DFT results

Crystal & Space group & Functional & Result \\
\hline
TlAg3Te2 & Pmmn & DFT (PBE) & crystal density 8.00 g cm⁻³; E$_{hull}$ (compound itself excluded from the hull) 13 meV per atom; E$_{coh}$ 2.54 eV/atom \\
Zr3Pt & Pm-3n & DFT (PBE) & bulk modulus B 131 GPa \\
AgFe$_2$O$_2$(AsO$_4$) & Fdd2, No. 43 & DFT (PBE) & computed direct band gap 1.35 eV \\
Li$_2$AuBi & Cmcm, No. 63 & r2SCAN+rVV10 & shear modulus G 16 GPa; E-modulus 41 GPa \\
Np$_2$Rh$_2$In & P4/mbm, No. 127 & r2SCAN meta-GGA & magnetic moment 0.00 μB/atom \\
Ra2FeTaO6 & P4/mmm & PBE+U & cell volume per atom 14.9 Å^3/atom \\
YMn8Fe4 & Cm & r2SCAN meta-GGA & largest site-resolved magnetic moment 3.59 μ_B; volume magnetization μ$_{0M}$ 0.09 T; absolute spin polarisation at the Fermi level 11 %; lowest energy among non-FM spin configurations, referenced to FM -165 meV per magnetic atom \\
Cu$_2$MgO$_4$ & C2/c, No. 15 & r2SCAN meta-GGA & cell volume per atom 11.1 Å^3/atom \\
Cs$_3$Tl$_2$InBi$_2$ & Cmcm, No. 63 & DFT (PBE) & magnetic moment 0.00 μB/atom \\
K2HgSe2 & Ibam & r2SCAN meta-GGA & crystal density 4.42 g cm⁻³; E$_{hull}$ (compound itself excluded from the hull) 15 meV per atom; E$_{coh}$ 2.44 eV/atom \\
LiPt$_2$Be & Fm-3m, No. 225 & r2SCAN meta-GGA & cell volume per atom 11.6 Å^3/atom \\
CsRbTlCl$_3$ & I4/mmm, No. 139 & HSE06 hybrid DFT & computed bandgap 4.70 eV \\
RhIrBe2 & Fm-3m & r2SCAN meta-GGA & crystal density 12.17 g cm⁻³; E$_{hull}$ (compound itself excluded from the hull) 2 meV per atom; E$_{coh}$ 5.65 eV/atom; density of states at the Fermi energy 0.64 per eV per atom \\
BaCa2P2 & P-3m1 & r2SCAN+rVV10 & crystal density 3.04 g cm⁻³; E$_{hull}$ (compound itself excluded from the hull) -37 meV per atom; E$_{coh}$ 4.11 eV/atom \\
Cs3As2Cl9 & P-3m1 & r2SCAN+rVV10 & cell volume per atom 29.5 Å^3/atom \\
SrCu4As2 & R-3m & DFT-LDA & E$_{form}$ -0.37 eV/atom \\